Computed values

LuNbO4(001) [P2/c], d_slab = 7.8 Å | GGA-PBE | E_surf 0.9 J/m2
inverse spinel Fe3O4 | GGA-PBEsol | spin polarisation of the electronic states near the Fermi level -65.32 % | maximum atom-resolved spin moment 3.480 Bohr magnetons; vs observed: ordered moment 4 μB (powder, for Fe, 298 K, A (tetrahedral) site, room temperature uncertain)